Simulation summary

Calculations on a neutral gold vacancy (site 2 of 3) in intermetallic Y4Au3Zn in Pmm2 (32-atom supercell, referenced to the pure elements) with SOGGA (remark: doubtful: it includes the strain energy of another functional's geometry) yield a formation energy of 2.28 eV.